Calculated properties

crystal	symmetry	method	remark	energy of formation [eV per atom]
Au$_{3}$Y$_{4}$Zn	P4/mmm	LDA	doubtful: it includes the strain energy of another functional's geometry	-0.74
S$_{2}$Y	C2/m	LDA	doubtful: it includes the strain energy of another functional's geometry	-1.96